formula & space group & functional & remark & highest zone-center phonon frequency [cm⁻¹] \\
\hline
rhombohedral Hg$_2$SeTe & R3m & DFT-PBEsol & without LO-TO splitting & 160 \\